Calculated properties

compound, space group, functional, "MLIP-predicted CLTE at T = 300 K, averaged over the three axes [10⁻⁶/K]", linear thermal expansivity α averaged over 300–1000 K with a machine-learned force field [10⁻⁶/K], thermodynamic Grüneisen parameter at 300 K computed with a machine-learned interatomic potential, "α_V K_T (300 K, ML potential) [MPa/K]", linear thermal expansion coefficient along the a axis at 300 K from a machine-learning potential [10⁻⁶/K], b-axis CTE at 300 K (ML potential) [10⁻⁶/K]
hexagonal Zr₅BBi₃, "P6₃/mcm, No. 193", "a learned potential, quasi-harmonic to first order, on a structure that the potential relaxed and DFT didn't", 9.8, 10.2, 1.79, 3.31, 8.7, 8.7